PBEsol predicts that TiMo (Fd-3m) has a density of states within about 0.2 eV of the Fermi level of 1.557 states/eV per atom, a shear modulus (Hill average) of 49.53 GPa, a Young's modulus (Hill average) of 136.6 GPa, an elastic constant C11 of 272.1 GPa, an elastic constant C12 of 146.8 GPa and an elastic constant C44 of 42.30 GPa.
r2SCAN gives InGaWO6 (P-31c) (-1.5% uniaxial strain along [0001], other dimensions held) a calculated smallest direct gap of 3.193 eV.
r2SCAN predicts that TaPtSi (Pnma) (-0.75% biaxial strain in the (001) plane) has a longest distance from Pt to its first shell of neighbours of 2.469 Å and a strain normal to the (001) plane of 0.795 %.
MACE-MPA-0 (machine-learned potential) predicts that rhombohedral Sb$_3$Ga$_4$P$_6$As (R3m, rhombohedral) has a volume of 26 Å³/atom.
HSE06 gives tetragonal BaCdO$_2$ (P4/nmm, tetragonal) (constrained to the BaZnO$_2$ lattice) a calculated band gap of 3.1 eV.
r2SCAN predicts that orthorhombic AuAgPdSn (Ama2, orthorhombic) (remark: doubtful: two programs disagree under PBEsol) has a refractive index at 193 nm of 1.347.
MEAM (force field) predicts that tetragonal Mn$_4$Fe$_3$Ni (I4/mmm, tetragonal) has an elastic constant C44 of 105.5 GPa, a Poisson's ratio (Hill average) of 0.319, a longitudinal speed of sound in a polycrystal of 5.554 km/s, a transverse speed of sound in a polycrystal of 2.863 km/s and an elastic Debye temperature of 417.7 K.
SCAN predicts that monoclinic SrRh$_2$SiGe (Cm, monoclinic) (remark: doubtful: it includes the strain energy of another functional's geometry) has an energy of formation of -1.0 eV/atom.
HSE06 predicts that rhombohedral Sc$_2$Ir$_3$Pb$_2$ (R3m, rhombohedral) has an energy of formation of -0.6 eV/atom.
PBEsol predicts that MgZr6Al (Amm2) has an energy of formation of -0.2 eV/atom.
vdW-DF-C09 predicts that tetragonal Tl$_2$CuAuI$_6$ (I4/mmm, tetragonal) has a calculated band gap of 0.0 eV.
PBEsol predicts that cubic Cs$_2$LiYI$_6$ (Fm$\bar{3}$m, cubic) (uniaxial strain ∥ [110]: -1%) (remark: doubtful) has a hole mass (harmonic mean over directions) of 0.824 m_e.
PBEsol+SOC predicts that tetragonal V$_4$Mo$_3$Fe (P4/mmm, tetragonal) has a net moment of 0.1 μB/atom.
r2SCAN gives tetragonal Hf$_3$Nb$_2$C$_3$N$_2$ (I4/mmm, tetragonal) an energy of formation of -1.3 eV/atom.
PBEsol predicts that Ca2VO4 (Pbam) (spins alternating (010) planes) has a net moment of 0.0 μB/atom.
r2SCAN+D3(BJ) gives rhombohedral Al$_2$NP (R3m, rhombohedral) a lattice constant a of 3.442 Å, a lattice constant c of 17.30 Å, a density of 2.776 g/cm³, a mean distance to the nearest neighbour of 2.018 Å, a shortest distance from N to its first shell of neighbours of 1.891 Å and a longest distance from N to its first shell of neighbours of 2.055 Å.
r2SCAN+D3(BJ) gives monoclinic Bi$_4$Se$_7$S (Cm, monoclinic) (uniaxial strain ∥ [010]: -1.6%) a mean electron mass of 0.24 m_e.
r2SCAN gives Ti3SbO2 (P-3m1) (at 12 GPa) a lattice constant a of 3.018 Å, a lattice constant c of 9.191 Å, a density of 6.813 g/cm³, a mean distance to the nearest neighbour of 2.221 Å, a shortest distance from O to its first shell of neighbours of 2.082 Å and a longest distance from O to its first shell of neighbours of 2.116 Å.
PET-MAD-S 1.6 (machine-learned potential) predicts that Ti3ZnN2 (P63/mmc) has an energy of formation of -1.5 eV/atom.
HSE06 gives hexagonal Sr$_3$Mg$_3$In$_2$Ga (P$\bar{6}$2m, hexagonal) a lowest optical phonon at the zone centre (negative if imaginary) of 62.07 cm⁻¹.
r2SCAN predicts that tetragonal Pb$_3$HgTe$_4$ (P4/mmm, tetragonal) has a volume of 33 Å³/atom.
r2SCAN gives orthorhombic Na$_2$SiAsP (Ima2, orthorhombic) a volume of 23 Å³/atom.
HSE06+D3(BJ) gives orthorhombic PdSe$_2$ (palladium diselenide) (Pnnm, orthorhombic) a density of states within about 0.2 eV of the Fermi level of 0.400 states/eV per atom.
BLYP predicts that rhombohedral Mg$_4$HgSe$_5$ (R$\bar{3}$m, rhombohedral) has a mean electron mass of 0.28 m_e.